DFT results

Q: What does PBEsol0+SOC give for tetragonal ordered Cd0.6Hg0.4Te in I-4m2?
A: The cell volume per atom is 33.7 Å³/atom.

Task: estimate the PBEsol result for tetragonal Br1 F4 Na1 in I-4 (remark: doubtful).
Answer: cell volume per atom 20.1 Å³/atom

Task: estimate the PBEsol result for orthorhombic Nb1 Pd3 Ta1 in Cmcm.
Answer: cell volume per atom 15.5 Å³/atom

Task: estimate the r²SCAN+SOC result for tetragonal Sc4 Zn1 Zr1 in P4/mmm.
Answer: cell volume per atom 22.6 Å³/atom